Simulation summary

Crystal  System  Method  Result
transition state of the gas-phase reaction HfCpCl3 + SiH3NHSiH3 → Hf(N(SiH3)2)CpCl2 + HCl  singlet path; second reactant: a molecular model of an imide bridge; surface modeled: silicon nitride  ωB97X-D3(BJ)  breaking hafnium–chlorine bond distance 3.15 Å; Mayer bond order of the breaking Hf–Cl bond 0.30; breaking hydrogen–nitrogen bond distance 1.60 Å; Mayer bond order of the breaking H–N bond 0.14; d(Hf–N) of the forming bond 2.13 Å; MBO(Hf···N) for the bond being formed 0.75
the gas-phase reaction HfCl4 + SiH3NHSiH3 → Hf(N(SiH3)2)Cl3 + HCl  second reactant: a molecular model of an imide bridge; surface modeled: silicon nitride  ωB97X-D3(BJ)  r(Hf–Cl) of the reacting bond in the first reactant 2.31 Å; Mayer's bond order for the reacting hafnium-chlorine bond in the first-listed reactant 1.17; Hirshfeld charge q_Hf in reactant 1 0.66 e; length of the reacting H–N bond in the second reactant 1.01 Å; BO_Mayer(H–N) of the reacting bond in reactant 2 0.91
reactant complex of the gas-phase reaction HfCpCl3 + cyclo[NHSiH2NHSiH2] → Hf(NHSiH2NHSiH2Cl)CpCl2  singlet; second reactant: a molecular model of a silazane ring of two Si; surface modeled: silicon nitride  ωB97X-D3(BJ)  length of the Hf–Cl bond that is cleaved in the reaction 2.43 Å; Hf–Cl Mayer BO (bond cleaved in the reaction) 0.93; length of the Si–N bond that is cleaved in the reaction 1.79 Å; Si–N Mayer BO (bond cleaved in the reaction) 0.89; hafnium–nitrogen distance for the bond that the reaction forms 2.33 Å; Hf-N Mayer bond order (bond formed by the reaction) 0.43
the reactant complex of the gas-phase reaction HfCl4 + HOSiH2OSiH2OH → Hf(OSiH2OSiH2OH)Cl3 + HCl  singlet; path: direct proton transfer from the second OH; second reactant: a molecular model of a pair of neighbouring silanols; surface modeled: silica  ωB97X-D3(BJ)  length of the Hf–Cl bond that is cleaved in the reaction 2.43 Å; Hf–Cl Mayer BO (bond cleaved in the reaction) 0.90; length of the H–O bond that is cleaved in the reaction 0.97 Å; H–O Mayer BO (bond cleaved in the reaction) 0.89; hafnium–oxygen distance for the bond that the reaction forms 2.32 Å; Hf-O Mayer bond order (bond formed by the reaction) 0.34